When YbPdCu4 in F-43m is calculated with DFT-r2SCAN, the cell volume per atom is 14 Å³ per atom.
As measured, AgI (phase not stated) has a formation enthalpy of -61.8 kJ/mol, or -0.32 eV/atom (298 K). We ran DFT-r2SCAN on cubic silver iodide (AgI) in Fm-3m and found that its heat of formation is -0.3 eV/atom.
When orthorhombic Rb2Se3 in Cmc21 is calculated with r2SCAN+rVV10, the bulk modulus B is 18 GPa.
When Rb3Mo2Cl9 in R3m is calculated with DFT-r2SCAN, the net magnetization is 0.0 μB/atom.
When tetragonal Ba3CrO5 in I4/mcm is calculated with DFT-PBE, the maximum on-site magnetic moment is 1.40 Bohr magnetons, the magnetization is 0.00 T and the energy change from FM to the most stable non-FM ordering is -3 meV per magnetic atom.
When NiTe3 in P-3m1 (no spin) is calculated with DFT-r2SCAN, the heat of formation is 0.1 eV/atom.
We ran DFT-PBE on NiSc2TiO6 in R3 and found that its cell volume per atom is 11 Å³ per atom.
We ran DFT-PBE on CrU2N3 in Immm and found that its heat of formation is -1.2 eV/atom.